Simulation summary

crystal, space group, method, energy separation ΔE to the next valence band [eV]
Li4Pb3O8, R-3m, r2SCAN meta-GGA, 0.05